First-principles data

compound, symmetry, system, functional, remark, substitution energy [eV]
Mo2WNbS8, "Pmm2, no. 25", "vanadium substitutional on Mo (site 1 of 2), site fraction 1/4", MACE-MPA-0 (machine-learned potential), doubtful: it includes the strain energy of another functional's geometry, 0.2